Calculated properties

compound, system, theory, remark, result
heavily doped Ge (Fd-3m) with Mg substituting for 0.781% of the host atoms (3.4×10²⁰ cm⁻³), "neutral dopants in a periodic supercell, undoped r2SCAN lattice parameters, without SOC, CBM taken at L", TASK on r2SCAN geometries, not checked against measurements; the band is ill-defined at some k-points, "spectral weight of the unfolded band at the Fermi surface 53 %; projection of the band onto Mg atoms at the Fermi surface 1.9 %; fraction of the band on the replaced host atom prior to doping, at the Fermi surface 0.8 %"
"3C-SiC:S (F-43m, [S] = 1.5×10²¹ cm⁻³, 3.12% of C sites)", "periodically doped with neutral impurities, r2SCAN cell parameters from before doping, excluding SOC", HSE06 on r2SCAN geometries, not checked against measurements, "spectral weight of the unfolded band at the Fermi surface 66 %; projection of the band onto S atoms at the Fermi surface 4.4 %; fraction of the band on the replaced host atom prior to doping, at the Fermi surface 0.9 %"
"wurtzite-structure CdSe (P6₃mc) with an In concentration of 1.1×10²¹ cm⁻³, i.e. 6.25% of the Cd replaced", "periodic dopant array, charge state q = 0, cell fixed to the undoped r2SCAN+rVV10 lattice, no SOC", LAK on r2SCAN geometries, not checked against measurements, "spectral weight of the unfolded band at the Fermi surface 61 %; projection of the band onto In atoms at the Fermi surface 27 %; fraction of the band on the replaced host atom prior to doping, at the Fermi surface 2.9 %"
2H-MoS₂ (P63/mmc) substitutionally doped with nitrogen to 5.8×10²⁰ cm⁻³ (1.56% of the sulfur sites), "bulk layered structure, periodically repeated neutral impurities, r2SCAN+rVV10 lattice of the pure host, spin-orbit coupling not included", r2SCAN on r2SCAN+rVV10 geometries, not checked against measurements, "spectral weight of the unfolded band at the Fermi surface 50 %; projection of the band onto N atoms at the Fermi surface 10 %; fraction of the band on the replaced host atom prior to doping, at the Fermi surface 0.5 %"
2H-MoSe₂ (P63/mmc) substitutionally doped with chlorine to 5.0×10²⁰ cm⁻³ (1.56% of the selenium sites), "3D bulk layered phase, charge-neutral ordered dopants, undoped r2SCAN+rVV10 cell, 3m dopant site, no spin-orbit", r2SCAN on r2SCAN+rVV10 geometries, "not checked against measurements; another form is close in energy, and other methods may prefer it", "spectral weight of the unfolded band at the Fermi surface 62 %; projection of the band onto Cl atoms at the Fermi surface 2.9 %; fraction of the band on the replaced host atom prior to doping, at the Fermi surface 0.3 %"